At the r2SCAN level, orthorhombic CaLu2O4 (Pnma, no. 62) shows a calculated density of 8.20 g/cm³, a ΔE vs. competing phases of 32 meV atom⁻¹ and an E_coh per atom of 6.80 eV atom⁻¹. Measurements on it find a density of 8.09 g/cm³ (CaFe2O4 type, single crystal, X-ray diffraction).
At the r2SCAN level, monoclinic NdPd3Si2 (C2/m, no. 12) shows a calculated density of 8.36 g/cm³, a ΔE vs. competing phases of 12 meV atom⁻¹ and a DOS at the Fermi level of 0.41 per eV per atom.
According to r2SCAN, Ca2Cd2P3 (C2/m) has a calculated density of 4.23 g/cm³, a ΔE vs. competing phases of 28 meV atom⁻¹ and an E_coh per atom of 3.21 eV atom⁻¹.
According to r2SCAN+rVV10, orthorhombic Pm2InTe (Cmcm, no. 63) has a calculated density of 7.26 g/cm³, a ΔE vs. competing phases of -15 meV atom⁻¹ and a DOS at the Fermi level of 0.49 per eV per atom.